the initially bare GaAs(110) surface at HCl coverage of 0.7 nm⁻² (cell area 1.35 nm²) was studied in r²SCAN+rVV10, where its mean net atomic charge (Bader) of added Cl with 1 Ga neighbours equals -0.63 e and its average Cl-Ga distance for added Cl with 1 bonded Ga neighbors equals 2.186 Å.

Within r²SCAN+rVV10, hydroxylated α-Al2O3(1-102), with 4.1 terminal OH and 4.1 bridging OH per nm², after adsorbing 4.9 HF per nm² (1.22 nm² cell) (remark: the starting surface has a lower form) is found to have a mean net atomic charge (Bader) of added F with 1 Al neighbours of -0.87 e and an average F-Al distance for added F with 1 bonded Al neighbors of 1.746 Å.

Within r²SCAN+rVV10, the surface obtained from bare rutile GeO$_{2}$(110) by removing 8.4 O per nm² and incorporating 2 F for every O lost (cell area 1.07 nm²) (remark: sensitive to the slab's thickness) is found to have a mean net atomic charge (Bader) of added F with 1 Ge neighbours of -0.68 e and an average F-Ge distance for added F with 1 bonded Ge neighbors of 1.703 Å.

Within r²SCAN+rVV10, hexagonal La$_{2}$O$_{3}$(0001) with 7.5 HF nm⁻² adsorbed on the initially clean surface (cell area 1.20 nm²) (remark: a rebuilt layer, which a real surface needn't reach) is found to have a mean Bader atomic charge q$_{B}$ of added F bonded to 4 neighboring La, one or more of them over 0.6 Å higher than the F of -0.83 e and a mean fluorine–lanthanum bond length for added fluorine that is 4-fold coordinated by lanthanum and sits over 0.6 Å below at least one of those atoms of 2.487 Å.

Within r²SCAN+rVV10, initially bare Mo(211), after adsorbing 4.1 N per nm² (0.97 nm² cell) (remark: a rebuilt layer, which a real surface needn't reach; r2SCAN+rVV10's magnetism here may be an artefact) is found to have a mean net atomic charge (Bader) of added N with 4 Mo neighbours of -1.39 e and an average N-Mo distance for added N with 4 bonded Mo neighbors of 2.066 Å.

Ge(111) with top-site H termination (one H per top Ge atom) and 0.8 Br per nm² substituted for H (cell area 1.25 nm²) was studied in r²SCAN+rVV10, where its mean net atomic charge (Bader) of added Br with 1 Ge neighbours equals -0.49 e and its average Br-Ge distance for added Br with 1 bonded Ge neighbors equals 2.356 Å.

initially bare Si(111)-(2×2) adatom–rest-atom surface after adsorption of 7.8 HCl per nm² (cell area 1.53 nm²) was studied in r²SCAN+rVV10 (remark: a rebuilt layer, which a real surface needn't reach), where its mean net atomic charge (Bader) of added H with 1 Si neighbours equals -0.65 e and its average H-Si distance for added H with 1 bonded Si neighbors equals 1.484 Å.